Compound  Functional  Remark  Thermochemical threshold E_th(0 K) [eV]
gas-phase dissociative electron attachment e⁻ + InMe2 → InMe + CH3⁻  r2SCAN-D4//ωB97X-D3(BJ)  not checked against measurements  1.20